First-principles data

Ir(CH2CHCH2)3* dissociation to Ir(CH2CHCH2)2(CH2CHCH)* + H* on NH/Ir(111) with 3.7 NH species/nm², 1.61 nm² of surface per periodic cell; harmonic transition-state theory on optB88-vdW//rev-vdW-DF2 (remark: the same calculation in rev-vdW-DF2 missed its lab check on clean surfaces' barriers; counts from the reactant's rearranged layer; the top may be too high, as its layer is in a higher form than the reactant's; the search may have missed a lower arrangement of the layer; the barrier may be far too high, as the top wasn't joined to the reactant; the barrier may be too low, as DFT didn't follow the whole path; any barrier to entering the layer is left out; no saddle, as the path falls straight to the products; may be too fast, as any rise to the separated fragments isn't counted); log10 of the probability of reaction per impinging gas molecule at 300 °C, provided the layer does not block it -4.3
reaction Ru(cod)(CO)3* → Ru(cod)(CO)2* + CO* on Ru(0001) precovered with 7.5 CO per nm², 1.59 nm² cell, cod: 1,5-cyclooctadiene; harmonic transition-state theory on RPBE//rev-vdW-DF2 (remark: may be too fast, as any rise to the separated fragments isn't counted); log10 of the probability of reaction per impinging gas molecule at 300 °C, provided the layer does not block it -15.6
surface reaction H2O(ads) → OH(ads) + H(ads) on Mo(110) precovered with 2.3 ethylcyclopentadienyl groups per nm², 1.75 nm² of surface per periodic cell; harmonic transition-state theory on rev-vdW-DF2 (remark: this method missed its lab check on clean surfaces' barriers; any barrier to entering the layer is left out); log10 of the probability of reaction per impinging gas molecule at 300 °C, provided the layer does not block it -1.1